A Ca-on-Ag substitution in L1₂-ordered AgPt₃ (on 1 of 8 sublattice sites) was studied in r2SCAN+SOC, where its substitution energy equals -2.19 eV.
PbAgSeF (100) (P4/nmm) (12.3 Å thick) was studied in HSE06, where its calculated smallest direct gap equals 2.198 eV.